First-principles data

When an Ag2BaGeS4(100)/lead iodide (0001) [4H polytype] junction is calculated with r2SCAN+rVV10, the ideal work of separation (W_sep) is 0.177 J/m^2, the shortest interatomic distance across the interface is 3.52 Å and the interfacial dipole energy is 0.175 eV.

We ran r2SCAN+rVV10 on a Nb3Pt(111)/palladium ditelluride (0001) junction and found that its ideal work of separation (W_sep) is 3.14 J/m^2, its shortest interatomic distance across the interface is 2.72 Å and its work function of Nb3Pt minus that of PdTe2 is -0.975 eV.

We ran r2SCAN+rVV10 on a MgAl2Se4(0001)/yttrium orthoaluminate (110) junction and found that its ideal work of separation (W_sep) is 0.322 J/m^2, its shortest interatomic distance across the interface is 3.04 Å and its interfacial dipole energy is -0.171 eV.

We ran r2SCAN+rVV10 on Pm-3m Ca3SnO(110) on Pm-3m CsCl(110) and found that its ideal work of separation (W_sep) is 0.364 J/m^2, its shortest interatomic distance across the interface is 2.82 Å and its interfacial dipole energy is 1.24 eV.

We ran r2SCAN+rVV10 on F-43m SiC(110) on R-3m Bi2Te3(0001) and found that its ideal work of separation (W_sep) is 0.514 J/m^2, its shortest interatomic distance across the interface is 2.23 Å and its interfacial dipole energy is 0.455 eV.

We ran r2SCAN+rVV10 on an indium(101)/iron(110) junction and found that its ideal work of separation (W_sep) is 2.51 J/m^2, its shortest interatomic distance across the interface is 2.59 Å and its work function of In minus that of Fe is -0.987 eV.

We ran r2SCAN+rVV10 on Fm-3m Au(111) on Immm Li2PdO2(011) (remark: this method failed a lab check: work of separation) and found that its ideal work of separation (W_sep) is 0.903 J/m^2.

When a cuprous oxide (110)/CaIn2P2(10-12) junction, coincidence cell 2 is calculated with r2SCAN+rVV10, the ideal work of separation (W_sep) is 1.87 J/m^2, the shortest interatomic distance across the interface is 2.13 Å and the interfacial dipole energy is -0.769 eV.

We ran r2SCAN+rVV10 on a bcc tungsten(110)/Cu3Al(100) junction and found that its ideal work of separation (W_sep) is 4.14 J/m^2, its shortest interatomic distance across the interface is 2.49 Å and its work function of W minus that of Cu3Al is 0.141 eV.

We ran r2SCAN+rVV10 on Pm-3m TiRu(111) on Im-3m W(111), fit 3 and found that its ideal work of separation (W_sep) is 7.15 J/m^2, its shortest interatomic distance across the interface is 2.62 Å and its work function of TiRu minus that of W is 0.0384 eV.

We ran r2SCAN+rVV10 on a silicon(111)/zinc metagermanate (0001) junction and found that its ideal work of separation (W_sep) is 1.13 J/m^2, its shortest interatomic distance across the interface is 1.71 Å and its interfacial dipole energy is 1.10 eV.

We ran r2SCAN+rVV10 on P4/mmm MnIr(110) on P-3m1 CaCd2Sb2(0001) (remark: this method failed a lab check: work of separation) and found that its ideal work of separation (W_sep) is 2.19 J/m^2.

We ran r2SCAN+rVV10 on a TaRu(101)/aluminum(111) junction and found that its ideal work of separation (W_sep) is 3.67 J/m^2, its shortest interatomic distance across the interface is 2.43 Å and its work function of TaRu minus that of Al is 0.557 eV.

We ran r2SCAN+rVV10 on Fm-3m Cu(110) on P-1 HfZrO4(001) [baddeleyite (001)], fit 2 (remark: this method failed a lab check: work of separation) and found that its ideal work of separation (W_sep) is 1.24 J/m^2.

We ran r2SCAN+rVV10 on a trigonal silicon nitride (10-10)/strontium pyroborate (001) junction and found that its ideal work of separation (W_sep) is 2.38 J/m^2, its shortest interatomic distance across the interface is 1.64 Å and its interfacial dipole energy is 0.812 eV.

When a zirconium(10-10)/Cu3AsS4(110) junction is calculated with r2SCAN+rVV10 (remark: this method failed a lab check: work of separation), the ideal work of separation (W_sep) is 3.79 J/m^2.

When a Nb3Au(110)/copper(110) junction, coincidence cell 4 is calculated with r2SCAN+rVV10, the ideal work of separation (W_sep) is 4.49 J/m^2, the shortest interatomic distance across the interface is 2.53 Å and the work function of Nb3Au minus that of Cu is -0.234 eV.

When a niobium phosphide (101)/CaNb2O4(010) junction is calculated with r2SCAN+rVV10 (remark: this method failed a lab check: work of separation), the ideal work of separation (W_sep) is 1.64 J/m^2.

When a nickel monoaluminide (111)/yttrium orthosilicate (10-1) junction is calculated with r2SCAN+rVV10 (remark: this method failed a lab check: work of separation), the ideal work of separation (W_sep) is 1.39 J/m^2.

When an AlInP2(001) [zincblende (100)]/nickel oxide (100) junction is calculated with r2SCAN+rVV10, the ideal work of separation (W_sep) is 1.08 J/m^2, the shortest interatomic distance across the interface is 2.20 Å and the interfacial dipole energy is 0.265 eV.

When P-3m1 Zr5Te6(10-11) on Fm-3m LaP(100) is calculated with r2SCAN+rVV10 (remark: this method failed a lab check: work of separation), the ideal work of separation (W_sep) is 0.603 J/m^2.

We ran r2SCAN+rVV10 on a hafnium(0001)/tetrapalladium sulfide (100) junction and found that its ideal work of separation (W_sep) is 5.12 J/m^2, its shortest interatomic distance across the interface is 2.57 Å and its work function of Hf minus that of Pd4S is -0.253 eV.

We ran r2SCAN+rVV10 on an antimony telluride (0001)/terbium arsenate (100) junction and found that its ideal work of separation (W_sep) is 0.325 J/m^2, its shortest interatomic distance across the interface is 3.11 Å and its interfacial dipole energy is -0.0894 eV.

When a tetragonal molybdenum dioxide (101)/trititanium aluminide (0001) junction is calculated with r2SCAN+rVV10, the ideal work of separation (W_sep) is 5.16 J/m^2 and the shortest interatomic distance across the interface is 1.91 Å.

We ran r2SCAN+rVV10 on a Ni3Sn4(100)/arsenic(0001) junction and found that its ideal work of separation (W_sep) is 1.44 J/m^2, its shortest interatomic distance across the interface is 2.20 Å and its work function of Ni3Sn4 minus that of As is -0.230 eV.

When a hafnium diselenide (0001)/KDyS2(10-14) junction is calculated with r2SCAN+rVV10, the ideal work of separation (W_sep) is 0.308 J/m^2, the shortest interatomic distance across the interface is 3.23 Å and the interfacial dipole energy is 0.326 eV.

When a silver(100)/Sr3Sn2O7(100) junction is calculated with r2SCAN+rVV10 (remark: this method failed a lab check: work of separation), the ideal work of separation (W_sep) is 0.763 J/m^2.

We ran r2SCAN+rVV10 on a V2B3(010)/nickel(111) junction and found that its ideal work of separation (W_sep) is 4.81 J/m^2, its shortest interatomic distance across the interface is 2.32 Å and its work function of V2B3 minus that of Ni is -0.725 eV.

We ran r2SCAN+rVV10 on a RbTbS2(10-14)/strontium oxide (100) junction and found that its ideal work of separation (W_sep) is 0.567 J/m^2, its shortest interatomic distance across the interface is 2.23 Å and its interfacial dipole energy is 1.36 eV.

When Pm-3m SrTl(111) on Cmc21 Zn2PN3(100) is calculated with r2SCAN+rVV10 (remark: this method failed a lab check: work of separation), the ideal work of separation (W_sep) is 1.49 J/m^2.

We ran r2SCAN+rVV10 on a dirhodium phosphide (111)/gadolinium niobate (22-1) junction (remark: this method failed a lab check: work of separation) and found that its ideal work of separation (W_sep) is 1.10 J/m^2.

We ran r2SCAN+rVV10 on Pm-3m NbIr3(111) on Pm-3m NbRh3(111) and found that its ideal work of separation (W_sep) is 6.15 J/m^2, its shortest interatomic distance across the interface is 2.70 Å and its work function of NbIr3 minus that of NbRh3 is 0.311 eV.